- TaNb2Se4 (C2/m): r2SCAN volume 20.1 Å³/atom
- Mg6ZnGa2 (C2/m): r2SCAN interband ε2 (3 eV) 5.9, interband ε2 (5 eV) 1.2
- Sr₁₀CuFe₄O₂₀ (I4/m): r²SCAN+U spin polarisation of current 100 %
- C₇H₉N₃O₄ (P1̄): r²SCAN+rVV10 energy above hull 275 meV/atom, cohesive energy 4.73 eV/atom, density 1.64 g/cm³
- Cs₃U₂O₇ (Cmcm): r²SCAN+U net spin moment (with spin-orbit coupling) 0.94 μB per formula unit
- Sc4Rh2Ir (R-3m): r2SCAN unscreened plasma energy of free electrons 3.63 eV, least unscreened plasma energy over polarisations 3.53 eV, lowest plasmon 11.21 eV, plasmonic quality −ε1/ε2 at 633 nm 0.34, sunlight absorbed by an opaque piece 44 %, daylight through a 10 nm film 34 %
- LaY₆Se₈ (Fm3̄m): r²SCAN+rVV10 interband ε2 (3 eV) 2.3, interband ε2 (5 eV) 7.7
- SrCaAgGe (F4̄3m): r2SCAN colour CIELAB (L*) 77, colour CIELAB (a*) 5, colour CIELAB (b*) -2, colour CIELAB (C*) 5